Simulation summary

Calculations on a C atom (in C5HF6O2, which has no bond to the surface; bonded to O and 2 C; one of 2 alike) of reacted hexafluoroacetylacetone (enol) (split into C5HF6O2 (with no bond to the surface) and H (on N)) on NH₂/NH₃-terminated AlN(0001) (3:1, one adsorbate on each top Al atom) (1.00 nm⁻² coverage) with r²SCAN+rVV10 (remark: the slab has an unscreened polarization field; other products may be lower) yield a carbon–oxygen bond length of 1.23 Å, a shortest C–C bond length of 1.41 Å, a longest C–C bond length of 1.56 Å and a vertical position with respect to the top non-H surface atom prior to adsorption of 3.0 Å.
Calculations on Si-doped polar orthorhombic (Pca2_1) HfO₂ with Si on 3.12% of the cation sites and uncompensated vacancies on 1.56% of the O sites (stress-free, one Hf₃₁SiO₆₃ SQS, homogeneous ferroelectric reversal, oxygen shifting across the cation planes via the Pbcm phase) with DFT-LDA (remark: not checked against measurements) yield a barrier height for polarization switching of 165.3 meV per formula unit, an energy of the polarization-reversed state with respect to the starting state, for a fixed dopant arrangement of 10.1 meV per formula unit and a spontaneous polarization Ps (half the switched charge along c) of 72.2 μC cm⁻².